First-principles data

hexagonal TaN (P6̄m2), Os in solid solution, rich limits set by the pure elements or spontaneous vacancies, ignoring other compounds; DFT (r2SCAN) (remark: not checked against measurements); activation energy for interstitial diffusion at equilibrium under Ta-rich conditions, referenced to the most stable site 9.96 eV; activation energy for interstitial diffusion at equilibrium under N-rich conditions, referenced to the most stable site 12.62 eV
ZrB2 (P6/mmm), dissolved Sb, rich limits set by the pure elements or spontaneous vacancies, ignoring other compounds; optB86b-vdW on r2SCAN geometries (remark: not checked against measurements; may not be converged with the cell's size; this route is in doubt); activation energy for interstitial diffusion at equilibrium under Zr-rich conditions, referenced to the most stable site 9.93 eV; activation energy for interstitial diffusion at equilibrium under B-rich conditions, referenced to the most stable site 11.54 eV
HfC (Fm-3m), dissolved Co, rich limits set by the pure elements or spontaneous vacancies, ignoring other compounds; RPBE on r2SCAN geometries (remark: not checked against measurements); activation energy for interstitial diffusion at equilibrium under Hf-rich conditions, referenced to the most stable site 2.91 eV; activation energy for interstitial diffusion at equilibrium under C-rich conditions, referenced to the most stable site 3.13 eV
TiSi (Pnma), dissolved Be, rich limits set by the pure elements or spontaneous vacancies, ignoring other compounds; PBEsol on r2SCAN geometries (remark: not checked against measurements); activation energy for interstitial diffusion at equilibrium under Ti-rich conditions, referenced to the most stable site 4.88 eV; activation energy for interstitial diffusion at equilibrium under Si-rich conditions, referenced to the most stable site 3.17 eV
HfB2 (P6/mmm), dissolved Na, rich limits set by the pure elements or spontaneous vacancies, ignoring other compounds; PBEsol on r2SCAN geometries (remark: not checked against measurements; may not be converged with the cell's size; this route is in doubt); activation energy for interstitial diffusion at equilibrium under Hf-rich conditions, referenced to the most stable site 8.99 eV; activation energy for interstitial diffusion at equilibrium under B-rich conditions, referenced to the most stable site 12.23 eV
hexagonal MoC (P6̄m2), Si in solid solution, rich limits set by the pure elements or spontaneous vacancies, ignoring other compounds; PBEsol on r2SCAN geometries (remark: not checked against measurements); activation energy for interstitial diffusion at equilibrium under Mo-rich conditions, referenced to the most stable site 3.91 eV; activation energy for interstitial diffusion at equilibrium under C-rich conditions, referenced to the most stable site 3.46 eV
orthorhombic IrSi (Pnma), Zn in solid solution, rich limits set by the pure elements or spontaneous vacancies, ignoring other compounds; RPBE on r2SCAN geometries (remark: not checked against measurements); activation energy for interstitial diffusion at equilibrium under Ir-rich conditions, referenced to the most stable site 2.12 eV; activation energy for interstitial diffusion at equilibrium under Si-rich conditions, referenced to the most stable site 2.83 eV
hexagonal MoP (P6̄m2), Si in solid solution, rich limits set by the pure elements or spontaneous vacancies, ignoring other compounds; optB86b-vdW on r2SCAN geometries (remark: not checked against measurements); activation energy for interstitial diffusion at equilibrium under Mo-rich conditions, referenced to the most stable site 6.25 eV; activation energy for interstitial diffusion at equilibrium under P-rich conditions, referenced to the most stable site 4.88 eV
tetragonal IrO₂ (P4₂/mnm), Zn in solid solution, rich limits set by the pure elements or spontaneous vacancies, ignoring other compounds; PBEsol on r2SCAN geometries (remark: not checked against measurements; this route is in doubt); activation energy for interstitial diffusion at equilibrium under Ir-rich conditions, referenced to the most stable site 3.47 eV; activation energy for interstitial diffusion at equilibrium under O-rich conditions, referenced to the most stable site 6.13 eV
NiSi2 (Fm-3m), dissolved Os, rich limits set by the pure elements or spontaneous vacancies, ignoring other compounds; DFT (r2SCAN) (remark: not checked against measurements); activation energy for interstitial diffusion at equilibrium under Ni-rich conditions, referenced to the most stable site 6.18 eV; activation energy for interstitial diffusion at equilibrium under Si-rich conditions, referenced to the most stable site 6.51 eV
trigonal V₂N (P3̄1m), Li in solid solution, rich limits set by the pure elements or spontaneous vacancies, ignoring other compounds; optB86b-vdW on r2SCAN geometries (remark: not checked against measurements); activation energy for interstitial diffusion at equilibrium under V-rich conditions, referenced to the most stable site 3.46 eV; activation energy for interstitial diffusion at equilibrium under N-rich conditions, referenced to the most stable site 5.10 eV
cubic Mo₃Si (Pm3̄n), Al in solid solution, rich limits set by the pure elements or spontaneous vacancies, ignoring other compounds; DFT (r2SCAN) (remark: not checked against measurements; this route is in doubt); activation energy for interstitial diffusion at equilibrium under Mo-rich conditions, referenced to the most stable site 8.58 eV; activation energy for interstitial diffusion at equilibrium under Si-rich conditions, referenced to the most stable site 7.25 eV
cubic RuSi (Pm3̄m), Sb in solid solution, rich limits set by the pure elements or spontaneous vacancies, ignoring other compounds; DFT (r2SCAN) (remark: not checked against measurements); activation energy for interstitial diffusion at equilibrium under Ru-rich conditions, referenced to the most stable site 9.12 eV; activation energy for interstitial diffusion at equilibrium under Si-rich conditions, referenced to the most stable site 8.85 eV
hexagonal TiB₂ (P6/mmm), Li in solid solution, rich limits set by the pure elements or spontaneous vacancies, ignoring other compounds; optB86b-vdW on r2SCAN geometries (remark: not checked against measurements; may not be converged with the cell's size; this route is in doubt); activation energy for interstitial diffusion at equilibrium under Ti-rich conditions, referenced to the most stable site 3.41 eV; activation energy for interstitial diffusion at equilibrium under B-rich conditions, referenced to the most stable site 6.70 eV
cubic CoSi₂ (Fm3̄m), In in solid solution, rich limits set by the pure elements or spontaneous vacancies, ignoring other compounds; optB86b-vdW on r2SCAN geometries (remark: not checked against measurements); activation energy for interstitial diffusion at equilibrium under Co-rich conditions, referenced to the most stable site 4.35 eV; activation energy for interstitial diffusion at equilibrium under Si-rich conditions, referenced to the most stable site 3.68 eV